Computed values

When a Ti-for-Zn substitution (site 2 of 2) in alpha-V2Zn3O8 (1 in every 6 substituted) is calculated with r2SCAN, the substitution energy E_sub is -2.95 eV.